Calculated properties

La1 Ni2 O4 in No. 15, Y$_\text{La}$, substituted fraction x = 1/4 | HISS | theoretical widest gap in the density of states around E$_F$ 2.683 eV | theoretical HOMO-LUMO gap 2.683 eV | total magnetization of the cell 4 μ_B | largest single-site spin moment (m$_{max}$) 0.975 μ_B
Al1 Ga1 N5 Sc3 in No. 44, (010)-oriented surface, 8.8 Å thick film | vdW-DF-cx | EA 3.14 eV
Bi1 Sb1 Se3 in No. 31, free-standing 2D crystal, layer count 1 | r2SCAN+D3(BJ) | avg. NN distance r$_{NN}$ 2.732 Å | separation of the outermost nuclei along the surface normal 6.235 Å | length of lattice vector a 4.056 Å | length of lattice vector b 10.00 Å
Al2 Ga1 Mg2 in No. 10, (001)-oriented surface, 20.7 Å thick film | PBEsol | electronic DOS in a window of about ±0.2 eV centered on the Fermi energy 0.427 states/eV per atom